When scheelite-type lutetium orthovanadate (I41/a, tetragonal) is calculated with DFT-PBEsol (remark: doubtful), the ΔEf is -3.05 eV/atom.
We ran DFT-HSE06 on the (010) surface of IrCo5Al6 (Cmmm) (12.1 Å film) and found that its calculated energy gap is 0.00 eV.
When the Mg_Zn defect in Zn3BaP3 (Pm-3n, cubic) (1 in 12) is calculated with DFT-HSE06, the ΔE_sub is -0.42 eV.
When Nb substituting for Hf (4-fold site) in HfZrS3Te (P2/m) (1 in 4) is calculated with HSE06+D3(BJ) (remark: doubtful), the net spin magnetization integrated over the cell is 1 μB and the largest atomic spin magnetic moment is 0.659 μB.
When the (0 1 0) surface plane of PbN3Br (Pnma, orthorhombic) (8.4 Å film) is calculated with PET-MAD-S 1.6 (machine-learned potential), the surface formation energy is 0.17 J/m².
When GaIn5Zn2Sr2 (Amm2, orthorhombic) is calculated with DFT-r2SCAN, the mass density is 6.325 g/cm3, the mean nearest-neighbor separation is 2.818 angstrom, the unit-cell parameter a is 6.498 angstrom, the unit-cell edge length b is 6.482 angstrom, the c lattice constant is 11.84 angstrom and the average In nearest-neighbor distance is 2.738 angstrom.
When the (001) surface of Ta3Mo (Pmma) (9.2 Å film) is calculated with DFT-r2SCAN, the surface formation energy is 2.67 J/m².
When the (11-20) surface plane of AlBaLiF6 (P312, trigonal) (10.3 Å film) is calculated with DFT-PBEsol, the conduction band minimum below the vacuum level is 1.73 eV.